DFT results

Calculations on Cr2 Nb1 W1 (Fm-3m) with DFT (PBEsol) yield an elastic stiffness coefficient c44 of 77.50 GPa, an isotropic Poisson ratio (VRH) of 0.326, a longitudinal sound velocity vl (polycrystalline) of 5.923 km/s, a polycrystalline shear wave velocity of 3.006 km/s and a Debye temperature from elastic constants of 417.8 K.
Calculations on Au1 La3 Zn2 (P4/mmm) with r2SCAN+D3(BJ)-ATM yield a formation energy from the elements of -0.50 eV/atom.
With rVV10, we obtain for Cl (P2_1/c) (under an applied pressure of 1.5 GPa) a theoretical energy gap of 1.81 eV.
Calculations on La2NiN2 (I4/mmm) with DFT (LDA) yield a lowest zone-center optical phonon frequency (negative if imaginary) of 113.1 1/cm.
With DFT (LDA), we obtain for As1 Ge2 P2 Sb1 Zn2 (P1) ((001) in-plane biaxial strain of +2.4%) an energy relative to the unstrained structure of 8.591 meV/atom and a mean in-plane stress σ∥ (positive = tensile) of 2.536 GPa.
Calculations on CsVOBr4 (C2) with PET-OMAD-S (machine-learned potential) yield a shear modulus (VRH average) of 3.99 GPa, a Young's modulus E in the Hill approximation of 10.34 GPa, a frequency of the highest optical mode at Γ in the computed cell of 1037 1/cm, an isotropic Poisson ratio (VRH) of 0.297, a longitudinal sound velocity vl (polycrystalline) of 1.844 km/s and a polycrystalline shear wave velocity of 0.992 km/s.
With PET-MAD-S 1.6 (machine-learned potential), we obtain for Ba1 La2 O6 Sn1 (R3) (+3% strain applied along the [0001] axis) an average volume per atom of 17.2 Å^3/atom.
Calculations on N1 Ti2 (P-3m1) ([11-20]–[1-100] shear strain: +1.2%) with MS-B86bl yield a D(E) averaged from about 0.2 eV below to about 0.2 eV above EF of 0.958 states/eV per atom, an average band velocity magnitude at EF of 2.332 10⁵ m/s, an energy relative to the unstrained structure of 0.817 meV/atom and a τ_shear of 1.779 GPa.
With DFT (r2SCAN), we obtain for Al2 Ga1 N5 Tl2 (I-4m2) a mass density of 7.637 g/cm3, a mean nearest-neighbour distance of 1.990 Å, an a-axis lattice constant of 3.309 Å, a length of lattice vector c of 23.93 Å and an average distance from the Tl site to its 4 nearest neighbors of 2.227 Å.
Calculations on S3 Te1 V1 Zr1 (P3m1) (at the lattice parameters of HfZrS3Te) with DFT (LDA) yield a D(E) averaged from about 0.2 eV below to about 0.2 eV above EF of 0.567 states/eV per atom, a spin polarisation near the Fermi level of 79.35 % and a largest atomic spin magnetic moment of 1.265 Bohr magnetons.
With HISS, we obtain for Ba1 Ca1 Ni1 (P2_1/m) an average volume per atom of 36.0 Å^3/atom.
With DFT (PBEsol), we obtain for Co6 Cu3 Nb2 Ta1 (Immm) a theoretical energy gap of 0.00 eV.